DFT results

GeSSe, two-dimensional crystal, both in-plane lattice constants changed by +3%; PBEsol (remark: doubtful); conduction band minimum below the vacuum level: 6.1 eV